Calculated properties

r2SCAN+D3(BJ) gives BiBr4HgSnTl in #8 an enthalpy of formation of -0.71 eV atom⁻¹. r2SCAN predicts that Al2GaP3 in #21 has an enthalpy of formation of -0.67 eV atom⁻¹. PBEsol predicts that CaClNSr in #164 has an enthalpy of formation of -1.58 eV atom⁻¹. r2SCAN predicts that Ba3Ga2O9W in #164 has an enthalpy of formation of -2.67 eV atom⁻¹.